1. TiIrRhGa (I-4m2): r2SCAN electronic density of states near the Fermi level (within about 0.4 eV) 0.273 states/eV per atom
2. orthorhombic Zn2Pd5Si (Pbam): r2SCAN electronic density of states near the Fermi level (within about 0.4 eV) 0.266 states/eV per atom
3. orthorhombic MoZrN2 (Pnma): vdW-DF3-opt2 electronic density of states near the Fermi level (within about 0.4 eV) 0.319 states/eV per atom
4. trigonal Al6Cu2Ru (P-3m1), Li-for-Cu substitution, 1 out of 8: r2SCAN electronic density of states near the Fermi level (within about 0.4 eV) 0.370 states/eV per atom
5. rhombohedral Cu3Ag2Pd6 (R-3m), Cd-for-Pd substitution (next to 3 Ag and 9 Pd), 16.7% Cd substitution: r2SCAN electronic density of states near the Fermi level (within about 0.4 eV) 0.531 states/eV per atom
6. rhombohedral Bi6TaO12 (R-3), neutral interstitial Bi, periodic cell with 38 atoms: HSE06 electronic density of states near the Fermi level (within about 0.4 eV) 0.096 states/eV per atom
7. orthorhombic La5Ge2Te (Fmmm), neutral interstitial Te, periodic cell with 32 atoms: PBEsol electronic density of states near the Fermi level (within about 0.4 eV) 0.926 states/eV per atom
8. tetragonal Sn6Ru4Ca (I-42m), Bi-for-Sn substitution (site 1 of 2), 1 out of 18: rVV10 electronic density of states near the Fermi level (within about 0.4 eV) 0.626 states/eV per atom
9. tetragonal Al4ZnNi2Hf (I4/mmm), W-for-Hf substitution, 1 out of 4: rVV10 electronic density of states near the Fermi level (within about 0.4 eV) 0.327 states/eV per atom
10. cubic MoSrF6 (Fm-3m), O-for-F substitution, 1 out of 24: r2SCAN (remark: doubtful: the cells may differ in a second way, such as a distortion that only some of them made, so their differences needn't come from the stated change) electronic density of states near the Fermi level (within about 0.4 eV) 0.184 states/eV per atom
11. BaCa3Pd (Pm-3m), neutral Ca vacancy, 35-atom cell: r2SCAN electronic density of states near the Fermi level (within about 0.4 eV) 0.850 states/eV per atom
12. hexagonal Sn2Ti3Zr3Si (P-62m): PBEsol electronic density of states near the Fermi level (within about 0.4 eV) 0.644 states/eV per atom, VRH shear modulus G 69.41 GPa, E_VRH 175.7 GPa, single-crystal elastic constant C11 218.3 GPa, single-crystal elastic constant C12 74.74 GPa, single-crystal elastic constant C13 96.21 GPa